{"formula": "amorphous HfO2 with 6.7 OH/nm²", "case": "inhibitor layer of benzoic acid (bound by PhCOOH + OH* → C7H5O2* + H2O), in-plane cell area 1.19 nm², areal density of 0.8 molecules/nm²", "xc": "r²SCAN+rVV10", "remark": "one patch of a glass that a learned potential made", "highest occupied level of the slab (relative to vacuum) [eV]": -5.31, "lowest unoccupied level of the slab (relative to vacuum) [eV]": -2.16}